First-principles data

Formula; Symmetry; System; Theory; Remark; Surface energy σ [J/m2]
YbAl2Ge2(0001) slab; P-3m1, trigonal; 6.7-Å-thick slab; r²SCAN+SOC; -; 0.9
Zr4NiCu(100) slab; I422, tetragonal; 9.8-Å-thick slab; LDA; doubtful: it includes the strain energy of another functional's geometry; 2.1
Ca3Au2AgIn3(10-10) slab; P-62m, hexagonal; 6.8-Å-thick slab; PBEsol; -; 1.0
Ba2MgSO6(110) slab; Fm-3m, cubic; 11.0-Å-thick slab; optB88-vdW; doubtful: it includes the strain energy of another functional's geometry; 1.4
LaCuIn; P-62m; (10-10) surface, 12.9 Å film; HSE06; doubtful: it includes the strain energy of another functional's geometry; 1.1
Zr4In2N(110) slab; I41/amd, tetragonal; 7.8-Å-thick slab; PBEsol; -; 2.0
CaIn2(11-20) slab; P63/mmc, hexagonal; 4.9-Å-thick slab; vdW-DF; doubtful: it includes the strain energy of another functional's geometry; 0.7
CaMg3Zn(010) slab; P21/m, monoclinic; 6.4-Å-thick slab; PBEsol; -; 0.8